Within r²SCAN with HSE06's shift, amorphous Hf14.5Al12.2Y10.4O62.9 (remark: a learned potential made the glass) is found to have a theoretical Eg (Tauc) of 5.68 eV and a n(633 nm) of 1.942. Within r²SCAN with HSE06's shift, amorphous Sb58Se42 (remark: a learned potential made the glass; this method failed a lab check: Tauc gap, between like materials) is found to have a theoretical Eg (Tauc) of 0.514 eV.